Computed values

At the SevenNet-l3i5 (machine-learned potential) level, tetragonal barium titanium oxide (+2% strain along the [100] axis, no transverse cell relaxation) shows a lowest q = 0 optical phonon frequency ν_opt (minus sign if imaginary) of -242.0 cm^-1.
As measured, Si3N4 (P31c) has a refractive index of 2.1 (α, single crystal). As measured, Si3N4 (amorphous) has an electronic permittivity of 4.2. According to DFT-PBEsol, alpha-trisilicon tetranitride (P31c) has a lowest q = 0 optical phonon frequency ν_opt (minus sign if imaginary) of 191.2 cm^-1, a mean high-frequency relative permittivity of 4.321, an orientationally averaged refractive index in the long-wavelength limit of 2.079 and a signed birefringence (n_ε − n_ω) of -0.015.